{"compound": "Zr3Cu4Si4", "space_group": "Immm", "system": "r2SCAN structure, axes a < b < c", "method": "PBEsol", "average Fermi velocity [×10⁵ m/s]": 4.11}
{"compound": "D03 Ni3Sb", "system": "r2SCAN structure", "method": "HSE06", "remark": "the lattice has imaginary phonons at 295 K in one or more functionals", "average Fermi velocity [×10⁵ m/s]": 8.18}
{"compound": "YNiAl3", "space_group": "Pnma", "system": "r2SCAN structure, axes b < a < c", "method": "r2SCAN", "average Fermi velocity [×10⁵ m/s]": 5.17}
{"compound": "Nb5Ge3", "space_group": "I4/mcm", "system": "r2SCAN structure", "method": "r2SCAN", "average Fermi velocity [×10⁵ m/s]": 3.62}
{"compound": "SrPd2As2", "space_group": "I4/mmm", "system": "r2SCAN structure", "method": "PBEsol", "average Fermi velocity [×10⁵ m/s]": 6.88}
{"compound": "Cs2Cu5Se4", "space_group": "Cmcm", "system": "r2SCAN structure, axes a < c < b", "method": "HSE06", "average Fermi velocity [×10⁵ m/s]": 5.10}
{"compound": "SrPt3Al2", "space_group": "P6/mmm", "system": "r2SCAN structure", "method": "HSE06", "average Fermi velocity [×10⁵ m/s]": 11.7}
{"compound": "HfGa2", "space_group": "I4_1/amd", "system": "r2SCAN structure", "method": "HSE06", "average Fermi velocity [×10⁵ m/s]": 7.40}
{"compound": "YCuAs2", "space_group": "P4/nmm", "system": "r2SCAN structure", "method": "LAK", "average Fermi velocity [×10⁵ m/s]": 11.9}
{"compound": "La11Ni4In9", "space_group": "Cmmm", "system": "r2SCAN structure, axes c < a < b", "method": "r2SCAN", "average Fermi velocity [×10⁵ m/s]": 3.23}
{"compound": "YAu", "space_group": "Cmcm", "system": "r2SCAN structure, axes a < c < b", "method": "r2SCAN", "average Fermi velocity [×10⁵ m/s]": 4.67}
{"compound": "CaAl2Si2", "space_group": "P-3m1", "system": "r2SCAN structure", "method": "LAK", "remark": "its Fermi surface is small, so slight doping could change this greatly", "average Fermi velocity [×10⁵ m/s]": 3.06}
{"compound": "CuPtAsS2", "space_group": "Cmc2_1", "system": "r2SCAN structure, axes a < c < b", "method": "r2SCAN", "remark": "its Fermi surface is small, so slight doping could change this greatly; it has a gap, or nearly one, in some functional, so may be no metal", "average Fermi velocity [×10⁵ m/s]": 2.56}
{"compound": "ZrBe2", "space_group": "P6/mmm", "system": "r2SCAN structure", "method": "r2SCAN", "remark": "the lattice has imaginary phonons at 295 K in one or more functionals", "average Fermi velocity [×10⁵ m/s]": 4.86}
{"compound": "L12 YTl3", "system": "r2SCAN structure", "method": "r2SCAN+SOC", "average Fermi velocity [×10⁵ m/s]": 8.07}
{"compound": "Sc3Ni4Si4", "space_group": "Immm", "system": "r2SCAN structure, axes a < b < c", "method": "r2SCAN", "average Fermi velocity [×10⁵ m/s]": 3.48}
{"compound": "L10 PdZn", "space_group": "P4/mmm", "system": "r2SCAN structure", "method": "r2SCAN", "average Fermi velocity [×10⁵ m/s]": 12.3}
{"compound": "Y3Cu4Ge4", "space_group": "Immm", "system": "r2SCAN structure, axes a < b < c", "method": "PBEsol", "average Fermi velocity [×10⁵ m/s]": 6.05}
{"compound": "MgPt5P", "space_group": "P4/mmm", "system": "r2SCAN structure", "method": "r2SCAN+SOC", "average Fermi velocity [×10⁵ m/s]": 5.29}
{"compound": "Nb3Ga2", "space_group": "P4/mbm", "system": "r2SCAN structure", "method": "r2SCAN", "average Fermi velocity [×10⁵ m/s]": 5.04}
{"compound": "Hf3Al3C5", "space_group": "P6_3/mmc", "system": "r2SCAN structure", "method": "PBEsol", "average Fermi velocity [×10⁵ m/s]": 8.32}
{"compound": "YIr2Si2", "space_group": "P4/nmm", "system": "r2SCAN structure", "method": "HSE06", "average Fermi velocity [×10⁵ m/s]": 6.09}
{"compound": "cubic Laves phase Al2La", "space_group": "Fd-3m", "system": "r2SCAN structure", "method": "HSE06", "average Fermi velocity [×10⁵ m/s]": 4.92}
{"compound": "LuPtP", "space_group": "P-6m2", "system": "r2SCAN structure", "method": "r2SCAN", "remark": "the lattice has imaginary phonons at 295 K in one or more functionals", "average Fermi velocity [×10⁵ m/s]": 7.18}